{"compound": "P2-type NaCoO₂", "method": "HSE06", "remark": "doubtful: two programs disagree under PBEsol", "calculated E_g [eV]": 4.0}
{"compound": "K2SnCl4I2", "space_group": "I4/mmm", "method": "evGW0@r2SCAN", "calculated E_g [eV]": 4.0}
{"compound": "Fe2 Ni1 Pd1 Te8", "space_group": "C2/m", "method": "r2SCAN", "calculated E_g [eV]": 0.0}
{"compound": "Pt3TiTeSe7", "space_group": "Cm", "method": "HSE06+D3(BJ)", "calculated E_g [eV]": 0.0}